Computed values

Within HSE06, a substitutional Ti impurity at the Zn site (TiZn) in ordered inverse spinel zinc orthostannate in P4_122 (lattice site of multiplicity 4 and Wyckoff letter a, bonded to 6 O, bond lengths averaging 2.13 Å) (remark: less sure for a partly filled d or f shell; the host's gap may be too narrow; this method missed its lab check) is found to have a (2+/+) charge transition level above the VBM of 2.78 eV and a (2+/+) charge transition level below the CBM of 0.53 eV.
Within HSE06, N on O's site next to a vacancy of O in monoclinic HfO2 in P21/c (on the O site with 3 Hf neighbours at a mean 2.08 Å and the O site with 3 Hf neighbours at a mean 2.08 Å, net spin 1 μB at charge +2 and 0 μB at charge +1, in a metastable form at charge +1) (remark: one charge is never the lowest (negative U)) is found to have a (2+/+) charge transition level above the VBM of 1.85 eV and a (2+/+) charge transition level below the CBM of 3.87 eV.
Within DD-RSH-CAM, a substitutional Cu impurity at the Zn site (CuZn) in cubic ordered Mg0.125Zn0.875Se in F-43m (chemically ordered alloy, 4b site, 4 Se neighbors, mean bond length 2.47 Å) (remark: less sure for a partly filled d or f shell; this method missed its lab check) is found to have a (0/-) charge transition level above the VBM of 1.84 eV and a (0/-) charge transition level below the CBM of 1.36 eV.
Ca on Al's site next to Cl on O's site in α-Al2O3 in R-3c (in its lowest form at each charge) was studied in DD-r2SCAN (remark: not checked against measurements), where its (2+/+) charge transition level above the VBM equals 1.25 eV, its linear pressure coefficient of ε(+2/+1) − E_VBM equals -10 meV/GPa and its pressure coefficient of the energy separation from the (+2/+1) level up to the CBM equals 60 meV/GPa.